Simulation summary

| Crystal | Case | Theory | Remark | Distance from the Pt centre to the nearest ligand Br atom [Å] | Center-to-ligand d_max(Pt–Br) [Å] | Angle subtended at Pt by two Br atoms [°] |
|---|---|---|---|---|---|---|
| gaseous PtBr2⁺ | doublet, cation of: platinum dibromide | ωB97X-D3(BJ) | a ground state's spin is unsure | 2.230 | 2.262 | 102 |